Simulation summary

formula; space group; theory; remark; highest zone-center phonon [cm-1]
GeSb2O6; R3; SevenNet-l3i5 (machine-learned potential); without LO-TO splitting; 677
Mg3GaN; Pm-3m; SevenNet-0 (machine-learned potential); without LO-TO splitting; 281